At the HSEsol level, a (112̄0) slab of HgCd₂MgTe₄ (~9 Å thick) shows an IP of 5.8 eV. According to DFT-r2SCAN, a (10-10) film of Cs2CaCdI6 (about 7 Å thick, with Cl for the outermost I) has an IP of 5.6 eV.